compound; space group; system; functional; remark; result; experiment
monoclinic ZrO2, space group P21/c, with Y on 6.25% and Ta on 6.25% of cation sites; -; clamped to the polar phase's (001) plane at -2% biaxial strain, in its own lowest orientation, one quasi-random Zr28Y2Ta2O64 cell; HSE06 on r²SCAN+rVV10 geometries; not checked against measurements; calculated band gap (counting any defect levels) 5.20 eV; -
zirconium(III) iodide; No. 193; -; optB88-vdW//rev-vdW-DF2; "has imaginary modes; on a k-mesh that can miss the band edges"; calculated band gap 0.16 eV; -
GaN in the flat-layer P6_3/mmc-type hexagonal structure (planarity imposed), 33.3% of cation sites occupied by La; -; clamped to the wurtzite phase's (0001) plane at +1% biaxial strain, one quasi-random Ga32La16N48 cell; HSE06 on r²SCAN+rVV10 geometries; this method missed its lab check; calculated band gap (counting any defect levels) 1.85 eV; -
perovskite SrHfO3 with 2 Ca for Sr in 8 formula units; -; one quasi-random cell, stress-free, space group P21/m; r²SCAN+rVV10; not checked against measurements; calculated band gap 4.82 eV; -
YScO3; Pnma; -; LDA; this method missed its lab check; calculated band gap 4.48 eV; YScO3 (amorphous): band gap = 6.0 eV (film)
perovskite SrTiO3 with 6 Hf for Ti in 8 formula units; -; one quasi-random cell, stress-free, space group P21; HSE06 on r²SCAN+rVV10 geometries; not checked against measurements; calculated band gap 4.61 eV; -
P42/nmc-phase ZrO2 whose cation sites are 6.25% Pr and whose O sites are 1.56% vacant, the vacancies compensating the dopant; -; stress-free, one quasi-random Zr30Pr2O63 cell; LDA; "not checked against measurements; 4f levels left out"; calculated band gap (counting any defect levels) 3.89 eV; -
vacancy-compensated Y-doped Hf0.5Zr0.5O2 in the antipolar Pbca structure, 6.25% Y on cation sites, 1.56% V_O on O sites; -; clamped to the polar phase's (111) plane at -2% biaxial strain, in its own lowest orientation, one quasi-random Hf15Zr15Y2O63 cell; LDA; not checked against measurements; calculated band gap (counting any defect levels) 3.36 eV; -